Simulation summary

| Crystal | System | Functional | Result |
|---|---|---|---|
| Ni(CH2CHCH2)Cp adsorbed on Ni/Si-terminated NiSi(010) (axes b < a < c) | - | rev-vdW-DF2 | shortest Ni–Si bond length between adsorbate and surface 2.29 Å; shortest C–Si bond length between adsorbate and surface 1.92 Å; longest intra-adsorbate Ni-C bond length 2.18 Å; longest C-C bond length in the adsorbate 1.51 Å |
| Ni(iPr-amd)2 adsorbed on Si-terminated NiSi2(111) | iPr-amd: N,N'-diisopropylacetamidinate | rev-vdW-DF2 | shortest Ni–Si bond length between adsorbate and surface 2.22 Å; shortest adsorbate-surface Ni-Ni bond length 2.50 Å; shortest N–Si bond length between adsorbate and surface 1.81 Å; longest C-C bond length in the adsorbate 1.54 Å; longest intra-adsorbate C-N bond length 1.49 Å; r(Ni–N) within the adsorbate 2.02 Å |